Computed values

According to r2SCAN, monoclinic Cd2InLiS4 [Cm] has a total magnetic moment per atom of 0.00 Bohr magnetons per atom.
According to r2SCAN, trigonal Bi7O48Ru16Ta [P-31m] has a total magnetic moment per atom of 0.00 Bohr magnetons per atom.
According to r2SCAN, orthorhombic CoMnP2 [Pmc21] has a total magnetic moment per atom of 0.00 Bohr magnetons per atom.
According to r2SCAN, tetragonal Be3Co [I4/mmm] (remark: the magnetic order is undecided) has a total magnetic moment per atom of 0.12 Bohr magnetons per atom.
At the PBEsol level, La11ScAu12Bi16 [P-4] shows a total magnetic moment per atom of 0.00 Bohr magnetons per atom.
At the r²SCANh level, orthorhombic TeTlY2 [Cmcm] shows a total magnetic moment per atom of 0.00 Bohr magnetons per atom.
According to r²SCAN+rVV10, tetragonal InLa2Rh2 [P4/mbm] has a total magnetic moment per atom of 0.00 Bohr magnetons per atom.
According to r2SCAN, tetragonal BiKO6SrW [P42/nnm] has a total magnetic moment per atom of 0.00 Bohr magnetons per atom.
According to r2SCAN, NiAl8Si7O28 [P1] (remark: the magnetic order is undecided) has a total magnetic moment per atom of 0.09 Bohr magnetons per atom.
According to r2SCAN, cubic Ag26F27Hg [Fm-3m] has a total magnetic moment per atom of 0.00 Bohr magnetons per atom.
At the r²SCAN+rVV10 level, tetragonal Cl2F2K2Zn [I4/mmm] shows a total magnetic moment per atom of 0.00 Bohr magnetons per atom.
According to r²SCAN+rVV10, Pb31WSe32 [Fmm2] has a total magnetic moment per atom of 0.05 Bohr magnetons per atom.